Calculated properties

crystal	space group	theory	remark	electron band mass [m0]
CsNaAg2Se2	P-3m1	PBEsol+D3(BJ)	doubtful: the gap is so narrow that the bands may be inverted	0.05
Mg4HgSe2Te3	Imm2	TASK	-	0.31